First-principles data

| compound | space group | system | theory | electron mobility perpendicular to the c axis in a tetragonal, trigonal or hexagonal crystal [cm2/V·s] | weighted electron mobility μ(m*<sub>DOS</sub>/m<sub>e</sub>)^(3/2) [cm2/V·s] | electron momentum relaxation time [fs] | magnitude of the thermoelectric power α for electron doping of 10¹⁸ cm⁻³ within that model [μV K⁻¹] | HSE06 electron DOS effective mass [m_0] |
|---|---|---|---|---|---|---|---|---|
| Ga<sub>2</sub>ZnSiAs<sub>4</sub> | I-42m | carriers: electrons | PBEsol, with HSE06's band energies | 2300 | 410 | 220 | 310 | 0.31 |